GaInSe2 [Pmn2_1] by r2SCAN -> high-frequency dielectric constant ε∞ 10.18
Bi6NdBa [Fm-3m] by PBEsol, quasi-harmonic to first order -> αL (directional mean, 300 K, PBEsol) 23.0 ppm/°C, average Grüneisen parameter at room temperature (PBEsol) 2.69
orthorhombic lanthanum carbonate hydroxide [P2_12_12_1] by r2SCAN+rVV10 -> E_f -2.40 eV atom⁻¹
BiMgBaAs [I4/mmm] by r2SCAN+rVV10 -> transparency bandwidth above the lowest plasmon energy 0.00 eV, hyperbolic window width ΔE 1.47 eV, CIELAB chroma 8, color coordinate L* 54, a* value 1, b* (yellowness/blueness) -8